DFT results

compound, case, theory, remark, magnetic moment [μB/atom]
CrVO4-type iron vanadate, "[001], [010] shear strain component = +0.75%", r2SCAN, not the ground state, 0.83